First-principles data

oxygen vacancy near the a-La2O3/a-SiO2 interface, layer: amorphous SiO2, distance from interface 2: 4.6 Å, bonded atoms: 2 Si by HISS (remark: one site in one model; one charge is only metastable; the defect moves or rebonds away from this site; includes a wider rearrangement of the stack; not converged with the cell's size; an unsure charge correction; the same calculation in HSE06 missed its lab check) → ε(+2/+1) − E_VBM, a-La2O3 7.61 eV